DFT results

reduced-density amorphous InGaZnO4 (ρ = 5.24 g cm⁻³), O atom (bonded to 1 In, 1 Ga and 1 Zn; 3.37 Å from the defect) at an O vacancy (charge +2; the missing O was bonded to 2 Ga and 1 Zn; nearest metals Zn at 1.7 Å, Ga at 2.6 Å, Ga at 2.8 Å, Ga at 3.6 Å and Ga at 3.7 Å) by HSE06 on r2SCAN geometries (remark: such values missed their lab check; a learned potential made the glass; includes a lasting rearrangement of the glass) -> ¹⁷O quadrupolar coupling constant C_Q 5.22 MHz